First-principles data

* hcp Ru(0001) surface [#194], 8.6 Å film: DFT-PBE average DOS within approximately ±0.2 eV of the Fermi level 1.274 states/eV per atom